Simulation summary

Q: What does DFT (r2SCAN) give for a neutral Zn vacancy (site 1 of 7) in HgZn7S7Te (space group Pm) (32-atom cell)?
A: The mean outward shift of the defect site's first shell of neighbours is 0.029 Å and the largest shift of a host atom is 0.215 Å.

Task: estimate the DFT (r2SCAN) result for a neutral gold-on-palladium antisite defect in PdAuO2 (space group #194) (cell size N_atoms = 32).
Answer: mean outward shift of the defect site's first shell of neighbours 0.147 Å and largest shift of a host atom 0.162 Å

Task: estimate the DFT (r2SCAN) result for a neutral cobalt-on-nickel antisite defect in Ir2RhCo4Ni (space group #123) (cell size N_atoms = 32).
Answer: mean outward shift of the defect site's first shell of neighbours -0.002 Å and largest shift of a host atom 0.010 Å

Task: estimate the DFT (r2SCAN) result for a neutral missing selenium atom (site 2 of 3) in LaY4Se5 (space group #166) (cell size N_atoms = 30).
Answer: mean outward shift of the defect site's first shell of neighbours -0.063 Å and largest shift of a host atom 0.095 Å

Task: estimate the DFT (r2SCAN) result for a neutral missing ruthenium atom (site 4 of 4) in TaRu2RhAl2 (space group #99) (cell size N_atoms = 48).
Answer: mean outward shift of the defect site's first shell of neighbours 0.015 Å and largest shift of a host atom 0.056 Å

Q: What does DFT (r2SCAN) give for a neutral Nb vacancy (16-fold site) in NbCo (space group P63/mmc) (36-atom cell)?
A: The mean outward shift of the defect site's first shell of neighbours is -0.024 Å and the largest shift of a host atom is 0.530 Å.

Task: estimate the DFT (r2SCAN) result for a neutral missing sulfur atom (next to 1 Cd and 3 Zn) in CdZn3S3Se (space group #38) (cell size N_atoms = 32).
Answer: mean outward shift of the defect site's first shell of neighbours -0.141 Å and largest shift of a host atom 0.948 Å

Task: estimate the DFT (r2SCAN) result for a neutral arsenic-on-antimony antisite defect (site 1 of 3) in In3AlAsSb3 (space group #156) (cell size N_atoms = 32).
Answer: mean outward shift of the defect site's first shell of neighbours -0.122 Å and largest shift of a host atom 0.182 Å

Q: What does DFT (r2SCAN) give for a neutral missing silicon atom (site 6 of 6) in SnSi3 (space group #156) (cell size N_atoms = 32)?
A: The mean outward shift of the defect site's first shell of neighbours is -0.252 Å and the largest shift of a host atom is 0.376 Å.

Task: estimate the DFT (PBEsol) result for a neutral missing vanadium atom (6-fold site) in V3Ni4Si4 (space group #71) (cell size N_atoms = 33).
Answer: mean outward shift of the defect site's first shell of neighbours -0.092 Å and largest shift of a host atom 0.132 Å

Q: What does DFT (r2SCAN) give for a neutral Pt-on-Ge antisite (site 2 of 3) in Ca2NbPt3Ge4 (space group P-4m2) (30-atom cell)?
A: The mean outward shift of the defect site's first shell of neighbours is 0.187 Å and the largest shift of a host atom is 0.216 Å.

Task: estimate the DFT (r2SCAN) result for a neutral P vacancy (site 3 of 5) in Mo8P5 (space group Pm) (26-atom cell).
Answer: mean outward shift of the defect site's first shell of neighbours -0.013 Å and largest shift of a host atom 0.134 Å

Q: What does DFT (r2SCAN) give for a neutral Ca vacancy in Ca2SnBi4 (space group I4/mmm) (28-atom cell)?
A: The mean outward shift of the defect site's first shell of neighbours is -0.116 Å and the largest shift of a host atom is 0.288 Å.

Q: What does DFT (r2SCAN) give for a neutral carbon-on-silicon antisite defect (site 5 of 7) in Sn2Si7C (space group #160) (cell size N_atoms = 40)?
A: The mean outward shift of the defect site's first shell of neighbours is -0.302 Å and the largest shift of a host atom is 0.346 Å.

Q: What does DFT (r2SCAN) give for a neutral Fe vacancy in Fe3Pt (space group Pm-3n) (32-atom cell)?
A: The mean outward shift of the defect site's first shell of neighbours is -0.021 Å and the largest shift of a host atom is 0.126 Å.

Q: What does DFT (r2SCAN) give for a neutral selenium-on-sulfur antisite defect (site 1 of 3) in Mg2Zn2S3Se (space group #6) (cell size N_atoms = 32)?
A: The mean outward shift of the defect site's first shell of neighbours is 0.090 Å and the largest shift of a host atom is 0.100 Å.